Task: estimate the r²SCAN result for Ga replacing Sc in scandium aluminum nitride ScAl7N8 [Cm] (chemically ordered alloy).
Answer: nearest-neighbour Ga–N distance, charge state 0 1.92 Å and Δr(Ga) from the lattice site, q = 0 0.05 Å

Task: estimate the r²SCAN result for Ga replacing Si in beta-Si3N4 [P6_3/m].
Answer: nearest-neighbour Ga–N distance, charge state 0 1.86 Å, Δr(Ga) from the lattice site, q = 0 0.06 Å, nearest-neighbour Ga–N distance, charge state -1 1.87 Å and Δr(Ga) from the lattice site, q = -1 0.04 Å